First-principles data

CaTiO(PO4) in C2/c
functional: r2SCAN+U
dNN(P–O): 1.54 Å
dNN(Ti–O): 1.88 Å
dNN(Ca–O): 2.22 Å

Nb-V-Sn compound Nb₆VSn in Pm3̄, No. 200
functional: DFT (r2SCAN)
smallest niobium–niobium separation d_min: 2.51 Å
dNN(Nb–V): 2.90 Å
dNN(Nb–Sn): 2.95 Å

Fe2PtI8 in C2/m
functional: r2SCAN+U+rVV10
dNN(Fe–I): 2.49 Å
dNN(Pt–I): 2.63 Å

sodium cadmium protactinium oxide (Na₄Cd₃PaO₈) in R3̄m, No. 166
functional: DFT (r2SCAN)
dNN(Pa–O): 2.20 Å
dNN(Cd–O): 2.24 Å
dNN(Na–O): 2.39 Å

Li2Mg2NiPtIn2 in P-4m2
functional: DFT (r2SCAN)
dNN(Li–In): 2.71 Å
dNN(Ni–In): 2.71 Å
dNN(Li–Mg): 2.76 Å
dNN(Mg–Pt): 2.76 Å

InTa(PO₄)₂ in C2/m, No. 12
functional: DFT (r2SCAN)
dNN(P–O): 1.48 Å
dNN(Ta–O): 1.94 Å
dNN(In–O): 2.88 Å

FePa₂GeO₈ in Cmmm, No. 65
functional: r2SCAN+U
dNN(Ge–O): 1.90 Å
dNN(Fe–O): 1.95 Å
dNN(Pa–O): 2.12 Å

Sr-Mg-Ag compound Sr₅MgAg₂ in I4/mcm, No. 140
functional: DFT (r2SCAN)
smallest silver–silver separation d_min: 2.97 Å
dNN(Sr–Ag): 3.38 Å
dNN(Sr–Mg): 3.71 Å

Y-Pd-Sn compound YPd₂Sn in Fm3̄m, No. 225
functional: DFT (r2SCAN)
dNN(Pd–Sn): 2.92 Å
dNN(Y–Pd): 2.92 Å

LaW2B6 in Immm
functional: DFT (r2SCAN)
smallest boron–boron separation d_min: 1.76 Å
dNN(W–B): 2.27 Å
dNN(La–B): 2.86 Å

Y-Pt-Ag compound YPtAg in Cmcm, No. 63
functional: DFT (r2SCAN)
smallest silver–silver separation d_min: 2.81 Å
dNN(Pt–Ag): 2.88 Å
dNN(Y–Pt): 2.90 Å

palladium gold fluoride (PdAu₂F₈) in C2/m, No. 12
functional: r2SCAN+rVV10
dNN(Pd–F): 1.93 Å
dNN(Au–F): 2.03 Å